DFT results

LDA run on As₂Se₃, freestanding sheet, +2.4% biaxial strain in its plane (remark: without LO-TO splitting) finished: maximum zone-center phonon frequency (no LO-TO splitting) = 255 cm-1
GGA-PBEsol run on Sc5Co4Si (P4/mmm) (remark: without LO-TO splitting) finished: maximum zone-center phonon frequency (no LO-TO splitting) = 332 cm-1
GGA-PBEsol run on ZrV₃ (P4/nmm) (remark: without LO-TO splitting) finished: maximum zone-center phonon frequency (no LO-TO splitting) = 279 cm-1
BEEF-vdW run on Ta₂CSeTe (P3m1) (remark: without LO-TO splitting) finished: maximum zone-center phonon frequency (no LO-TO splitting) = 566 cm-1
MACE-MPA-0 (machine-learned potential) run on Lu₂Bi₄O₉ (C2/m) (remark: without LO-TO splitting) finished: maximum zone-center phonon frequency (no LO-TO splitting) = 568 cm-1
PET-OMat-S (machine-learned potential) run on Ta7Mo (C2/m) (remark: without LO-TO splitting) finished: maximum zone-center phonon frequency (no LO-TO splitting) = 192 cm-1
MACE-MPA-0 (machine-learned potential) run on Ti₃IrNi₃Si₅ (R3m) (remark: without LO-TO splitting) finished: maximum zone-center phonon frequency (no LO-TO splitting) = 301 cm-1
LDA run on Ag₂HfCl₆ (R3̄) (remark: without LO-TO splitting) finished: maximum zone-center phonon frequency (no LO-TO splitting) = 344 cm-1